First-principles data

Mn3CrSe6 (R3) | r2SCAN meta-GGA | ω_p: 1.76 eV | rms band velocity at the Fermi level: 2.92 ×10⁵ m/s | figure of merit ρ_0λ: 50.0 ×10⁻¹⁶ Ω m² | minimum plasma energy ħω_p: 1.74 eV | ω_p,max: 1.80 eV | ρ × λ (best axis): 48.9 ×10⁻¹⁶ Ω m²
Y4CPS2 (P2/m) | r2SCAN meta-GGA | 44 component of the elastic stiffness tensor in Voigt notation: 81.9 GPa | 55 component of the elastic stiffness tensor in Voigt notation: 77.1 GPa | 66 component of the elastic stiffness tensor in Voigt notation: 73.8 GPa | 15 component of the elastic stiffness tensor in Voigt notation: -14.9 GPa | 25 component of the elastic stiffness tensor in Voigt notation: 18.7 GPa | 35 component of the elastic stiffness tensor in Voigt notation: -0.3 GPa
orthorhombic KGa(SeO3)2 (Pnma, orthorhombic) | HSE06 hybrid DFT | calculated VBM–CBM gap: 5.13 eV
rhombohedral LiGa(CO3)2 (R-3, rhombohedral) | r2SCAN meta-GGA | Ga 4s orbital occupancy per atom: 0.5 | occupied Ga 4s band centre relative to the VBM: -7.51 eV | Ga 4p orbital occupancy per atom: 0.9 | occupied Ga 4p band centre relative to the VBM: -5.91 eV | C 2p orbital occupancy per atom: 1.4 | occupied C 2p band centre relative to the VBM: -6.01 eV
rhombohedral Mg2Pd3Ag2 (R-3m, rhombohedral) | r2SCAN meta-GGA | reflectance at 450 nm: 53 % | reflectance at 550 nm: 58 % | reflectance at 633 nm: 64 % | reflectance at 650 nm: 65 %
ZrTi6Sb6 (P6/mmm) | r2SCAN meta-GGA | DOS at the Fermi level: 0.40 per eV per atom
monoclinic K3CeNp2S6 (C2/m, monoclinic) | r²SCAN+rVV10 | conduction-band effective mass along b: 0.47 m_0 | conduction-band effective mass along a: 0.47 m_0 | electron effective mass perpendicular to the ab plane: 0.76 m_0
K2(SH)(SeH) (Pm) | r²SCAN shifted to the HSE06 gap | direct absorption edge (α = 1 μm⁻¹): 4.07 eV | calculated onset energy in excess of the band gap E_g: 0.02 eV | direct absorption edge (α = 10 μm⁻¹): 5.06 eV | coefficient of direct absorption for 589 nm light: 0.00 per μm | maximum theoretical PV efficiency for a 0.5-micrometer-thick absorber (direct absorption only): 0.0 %
rhombohedral La8Sb3Te4S (R-3m, rhombohedral) | r²SCAN+rVV10 | S NQCC (absolute value): 0.771 MHz | highest zero-field quadrupole resonance frequency of the S nuclei: 0.385 MHz
B2 FeRh (Pm-3m, cubic) | r2SCAN meta-GGA | 11 component of the elastic stiffness tensor in Voigt notation: 296 GPa | 12 component of the elastic stiffness tensor in Voigt notation: 176 GPa | 44 component of the elastic stiffness tensor in Voigt notation: 110 GPa
MgAu5Ga (P4/mmm) | r2SCAN meta-GGA | incompressibility: 121 GPa
triclinic KCrO3F (P1, triclinic) | r2SCAN meta-GGA | cell volume per atom: 16.0 Å^3/atom
inverse Heusler Mn2NiGa (F-43m, cubic) | r2SCAN meta-GGA | ω_p: 4.29 eV | rms band velocity at the Fermi level: 4.31 ×10⁵ m/s | figure of merit ρ_0λ: 12.0 ×10⁻¹⁶ Ω m² | charge-current spin polarization P_j: -25 %
tetragonal Fe2CoPd9 (P4/mmm, tetragonal) | r2SCAN meta-GGA | modulus of rigidity (G): 66.6 GPa | Young's modulus: 178 GPa | Poisson coefficient: 0.34 | density: 10.9 g/cm³ | bulk modulus B: 184 GPa | elastic anisotropy index Aᵁ: 0.87
tetragonal HfTiZn (P4/nmm, tetragonal) | r2SCAN meta-GGA | cell volume per atom: 17.8 Å^3/atom
tetragonal Y2MgAu4Si3 (P-4m2, tetragonal) | r2SCAN meta-GGA | bare intraband plasma frequency ħω_p: 4.20 eV | minimum unscreened ħω_p over polarizations: 3.83 eV | lowest plasmon frequency: 14.35 eV | solar absorptance of an opaque sample: 45 % | T_vis of a 10 nm film: 27 % | bandwidth of hyperbolic dispersion: 0.00 eV